Task: estimate the DFT-HSE06 result for a rhombohedral La₂Rh(112̄0) slab (R3̄m) (slab thickness = 8.5 Å).
Answer: calculated E_g 0.00 eV